First-principles data

Within HSE06, AgCuO2 (C2/m) is found to have a computed band gap of 1.11 eV.